Simulation summary

molybdenum monophosphide in #187, V_Mo–N complex, N coordination: 3 P + 1 Mo by r2SCAN (remark: rough, from a coarse k-mesh) -> V_rel -2.0 Å^3
diamond (carbon), Mg at a substitutional site next to Si at a substitutional site (Mg_{C}–Si_{C}), lowest-energy configuration for each charge state by DD-r2SCAN -> relaxation volume for q = +1, EF at the VBM 15.8 Å^3, ΔV_rel (q = +1, EF = EC) 16.7 Å^3, (dE_f/dε_∥)_min over orientations, (001) biaxial strain, tension positive, q = +1, EF = E_VBM -898 meV/%, biaxial strain coefficient of the defect formation energy ((001) plane, tensile positive), highest value over all orientations, charge state +1, Fermi energy at the valence-band edge -790 meV/%, strain derivative of the defect formation energy for uniaxial stress along [110] (tensile strain positive), charge state +1, EF at the VBM, minimum over defect orientations -586 meV/%, strain coefficient of the formation energy (tension positive) for uniaxial loading along [110] with free lateral relaxation, most positive over orientations, charge +1, Fermi level at EV -226 meV/%
baddeleyite-type hafnium dioxide, substitutional Sr impurity at the Hf site next to an interstitial Cu atom (Sr_{Hf}–Cu_{i}), lowest-energy configuration for each charge state by HSE06 (remark: not checked against measurements) -> relaxation volume of the defect with charge 0 19.7 Å^3
scandium trialuminide in #221, interstitial O atom next to a Sc monovacancy (O_{i}–V_{Sc}) by r2SCAN -> Ω_rel (supercell size: 216 sites) 3.2 Å^3, nearest defect atom–Al distance 1.79 Å, offset of the O atom from the centre of the vacant lattice site 1.84 Å, Bader charge of the O defect atom -1.86 e
θ-Al2O3 in C2/m, F on O's site next to F on O's site, in its lowest form at each charge by r2SCAN (remark: the pair may not be bound; not checked against measurements) -> relaxation volume for q = +2, EF at the VBM 3.4 Å^3, ΔV_rel (q = +2, EF = EC) 17.8 Å^3, sensitivity of the defect formation energy to biaxial tensile strain in the (001) plane, charge state +2, electron chemical potential at the VBM -62 meV/%, strain coefficient of the formation energy for uniaxial stress along [100], tension positive, charge state q = +2, EF = VBM 20 meV/%
α-gallium(III) nitride, substitutional Li impurity at the Ga site next to an interstitial Li atom (Li_{Ga}–Li_{i}), lowest-energy configuration for each charge state by HSEsol (remark: not checked against measurements) -> relaxation volume of the defect with charge 0 5.5 Å^3, dE_f/dε for biaxial strain in the (001) plane, tension positive, q = 0 -154 meV/%, strain sensitivity of the defect formation energy under [100] uniaxial tensile stress, signed minimum over orientations (q = 0) -59 meV/%, strain sensitivity of the defect formation energy under [100] uniaxial tensile stress, signed maximum over orientations (q = 0) -36 meV/%
zinc blende indium(III) phosphide in #216, substitutional Be impurity at the In site next to a substitutional N impurity at the P site (Be_{In}–N_{P}), lowest-energy configuration for each charge state by r2SCAN -> relaxation volume for q = +2, EF at the VBM 15.3 Å^3, ΔV_rel (q = +2, EF = EC) 42.7 Å^3, (dE_f/dε_∥)_min over orientations, (001) biaxial strain, tension positive, q = +2, EF = E_VBM -91 meV/%, biaxial strain coefficient of the defect formation energy ((001) plane, tensile positive), highest value over all orientations, charge state +2, Fermi energy at the valence-band edge 4 meV/%, strain derivative of the defect formation energy for uniaxial stress along [110] (tensile strain positive), charge state +2, EF at the VBM, minimum over defect orientations -59 meV/%, strain coefficient of the formation energy (tension positive) for uniaxial loading along [110] with free lateral relaxation, most positive over orientations, charge +2, Fermi level at EV 24 meV/%
m-zirconium oxide, substitutional Nb impurity at the Zr site next to an O monovacancy (Nb_{Zr}–V_{O}), lowest-energy configuration for each charge state by DD-r2SCAN (remark: not checked against measurements) -> relaxation volume for q = +1, EF at the VBM -6.2 Å^3, ΔV_rel (q = +1, EF = EC) -5.9 Å^3, sensitivity of the defect formation energy to biaxial tensile strain in the (001) plane, charge state +1, electron chemical potential at the VBM 108 meV/%, strain coefficient of the formation energy for uniaxial stress along [100], tension positive, charge state q = +1, EF = VBM 60 meV/%
hafnon (hafnium orthosilicate), substitutional Y impurity at the Hf site next to a substitutional Y impurity at the Hf site (Y_{Hf}–Y_{Hf}), lowest-energy configuration for each charge state by r2SCAN (remark: the pair may not be bound; not checked against measurements) -> relaxation volume for q = -2, EF at the VBM 19.0 Å^3, ΔV_rel (q = -2, EF = EC) 11.0 Å^3, sensitivity of the defect formation energy to biaxial tensile strain in the (001) plane, charge state -2, electron chemical potential at the VBM -362 meV/%, strain derivative of the defect formation energy for uniaxial stress along [100] (tensile strain positive), charge state -2, EF at the VBM, minimum over defect orientations -173 meV/%, strain coefficient of the formation energy (tension positive) for uniaxial loading along [100] with free lateral relaxation, most positive over orientations, charge -2, Fermi level at EV -171 meV/%
cubic gallium(III) arsenide, substitutional Ir impurity at the Ga site (Ir_{Ga}), lowest-energy configuration for each charge state by HSE06 -> relaxation volume for q = +1, EF at the VBM -2.0 Å^3, ΔV_rel (q = +1, EF = EC) 16.7 Å^3, (dE_f/dε_∥)_min over orientations, (001) biaxial strain, tension positive, q = +1, EF = E_VBM -24 meV/%, biaxial strain coefficient of the defect formation energy ((001) plane, tensile positive), highest value over all orientations, charge state +1, Fermi energy at the valence-band edge 28 meV/%, strain derivative of the defect formation energy for uniaxial stress along [110] (tensile strain positive), charge state +1, EF at the VBM, minimum over defect orientations -44 meV/%, strain coefficient of the formation energy (tension positive) for uniaxial loading along [110] with free lateral relaxation, most positive over orientations, charge +1, Fermi level at EV 21 meV/%
diamond cubic Si in Fd-3m, Se on Si's site next to Te on Si's site, in its lowest form at each charge by HSE06 -> relaxation volume of the defect with charge 0 15.2 Å^3, dE_f/dε for biaxial strain in the (001) plane, tension positive, q = 0 -117 meV/%, strain sensitivity of the defect formation energy under [110] uniaxial tensile stress, signed minimum over orientations (q = 0) -63 meV/%, strain sensitivity of the defect formation energy under [110] uniaxial tensile stress, signed maximum over orientations (q = 0) -46 meV/%
wurtzite aluminium nitride, substitutional Mg impurity at the Al site next to a substitutional Zr impurity at the Al site (Mg_{Al}–Zr_{Al}), lowest-energy configuration for each charge state by DD-r2SCAN (remark: not checked against measurements) -> relaxation volume for q = -1, EF at the VBM 14.3 Å^3, ΔV_rel (q = -1, EF = EC) 7.2 Å^3, sensitivity of the defect formation energy to biaxial tensile strain in the (001) plane, charge state -1, electron chemical potential at the VBM -534 meV/%, strain derivative of the defect formation energy for uniaxial stress along [100] (tensile strain positive), charge state -1, EF at the VBM, minimum over defect orientations -196 meV/%, strain coefficient of the formation energy (tension positive) for uniaxial loading along [100] with free lateral relaxation, most positive over orientations, charge -1, Fermi level at EV -179 meV/%